Computed values

With HSE, we obtain for Cu$_2$In$_2$Te$_3$S [C2, no. 5] a CuInS$_2$–CuInTe$_2$ mixing energy (I-42d endmembers as reference) of 21.90 meV per atom.